Computed values

* SrPbS2 [R-3m]: HSE06 hybrid DFT calculated smallest direct gap 2.478 eV